r2SCAN gives Au3PoO6 (space group C2/m, #12) a nearest-neighbour bond length d(Au–O) of 2.00 Å and a nearest-neighbour bond length d(Po–O) of 2.23 Å.
r2SCAN gives KTl2F7 (space group Cmmm) a nearest-neighbour bond length d(Tl–F) of 2.17 Å and a nearest-neighbour bond length d(K–F) of 2.96 Å.
r2SCAN+U gives CuZnSnO4 (space group Imma, #74) a nearest-neighbour bond length d(Zn–O) of 1.98 Å, a nearest-neighbour bond length d(Cu–O) of 2.00 Å and a nearest-neighbour bond length d(Sn–O) of 2.06 Å.
r2SCAN predicts that Fe2Ni (space group C2/m, #12) has a nearest-neighbour bond length d(Fe–Ni) of 2.44 Å and a nearest-neighbour spacing d(Fe–Fe) of 2.45 Å.
r2SCAN+rVV10 predicts that BaSrAu2Sb2 (space group P-3m1, #164) has a nearest-neighbour bond length d(Au–Sb) of 2.74 Å, a nearest-neighbour bond length d(Sr–Au) of 3.43 Å and a nearest-neighbour bond length d(Ba–Sb) of 3.58 Å.
r2SCAN gives Ag2ScTi2S6 (space group P-31m, #162) a nearest-neighbour bond length d(Ti–S) of 2.48 Å, a nearest-neighbour bond length d(Sc–S) of 2.55 Å and a nearest-neighbour bond length d(Ag–S) of 2.73 Å.
r2SCAN predicts that GdMn2Ge2 (space group I4/mmm, #139) has a nearest-neighbour bond length d(Mn–Ge) of 2.52 Å and a nearest-neighbour bond length d(Gd–Ge) of 3.15 Å.
r2SCAN gives Zr2Ti2BiSb (space group I4mm) a nearest-neighbour bond length d(Ti–Sb) of 2.85 Å, a nearest-neighbour bond length d(Ti–Bi) of 2.92 Å and a nearest-neighbour bond length d(Zr–Sb) of 2.93 Å.
r2SCAN+rVV10 predicts that LaAgGeTe3 (space group P21/m, #11) has a nearest-neighbour bond length d(Ge–Te) of 2.80 Å, a nearest-neighbour spacing d(Ag–Ag) of 2.83 Å, a nearest-neighbour bond length d(Ag–Te) of 2.83 Å and a nearest-neighbour bond length d(La–Te) of 3.28 Å.
r2SCAN gives LiCuUS3 (space group Cmcm, #63) a nearest-neighbour bond length d(Cu–S) of 2.27 Å, a nearest-neighbour bond length d(U–S) of 2.71 Å and a nearest-neighbour bond length d(Li–S) of 2.84 Å.
r2SCAN+U gives K2ZnCoF6 (space group Fm-3m) a nearest-neighbour bond length d(Zn–F) of 2.02 Å, a nearest-neighbour bond length d(Co–F) of 2.04 Å and a nearest-neighbour bond length d(K–F) of 2.87 Å.
r2SCAN gives K2MgBe2Se4 (space group C2/m, #12) a nearest-neighbour bond length d(Be–Se) of 2.19 Å, a nearest-neighbour bond length d(Mg–Se) of 2.67 Å and a nearest-neighbour bond length d(K–Se) of 3.31 Å.
r2SCAN+U gives CuFe(PO4)2 (space group P21/m) a nearest-neighbour bond length d(P–O) of 1.50 Å, a nearest-neighbour bond length d(Cu–O) of 1.80 Å and a nearest-neighbour bond length d(Fe–O) of 1.93 Å.
r2SCAN+rVV10 gives Y4AgBiS8 (space group R3m) a nearest-neighbour bond length d(Ag–S) of 2.55 Å, a nearest-neighbour bond length d(Y–S) of 2.60 Å and a nearest-neighbour bond length d(Bi–S) of 2.71 Å.
r2SCAN gives Ti3PdAl2 (space group Cmmm) a nearest-neighbour bond length d(Pd–Al) of 2.70 Å and a nearest-neighbour spacing d(Ti–Ti) of 2.73 Å.
r2SCAN gives TaRhPd (space group I4mm, #107) a nearest-neighbour bond length d(Ta–Rh) of 2.65 Å and a nearest-neighbour bond length d(Ta–Pd) of 2.74 Å.